* La4CoBi2 (space group I4/mmm), (100) surface, 12.4 Å film: SOGGA (remark: doubtful: it includes the strain energy of another functional's geometry) surface energy 0.82 J/m²
* O3-type sodium titanium disulfide(11-20) slab, 13.9-Å-thick slab: HSE (remark: doubtful: it includes the strain energy of another functional's geometry) surface energy 0.34 J/m²
* SrZn$_{2}$Sn$_{2}$(1 0 0) slab (space group P2$_{1}$/m, No. 11), 9.4-Å-thick slab: GGA-PBEsol surface energy 0.65 J/m²
* Y$_{6}$GaSn$_{2}$(10-10) slab (space group P-62m, No. 189), 21.3-Å-thick slab: optB88-vdW (remark: doubtful: it includes the strain energy of another functional's geometry) surface energy 1.20 J/m²